crystal & symmetry & theory & magnetic moment per atom [Bohr magnetons per atom] \\
\hline
Mn₃Si₆O₁₆ & P1 & r²SCAN+U+rVV10 & 0.00 \\
CaGe₂Bi₂ & P6₃/mmc & r²SCAN & 0.00 \\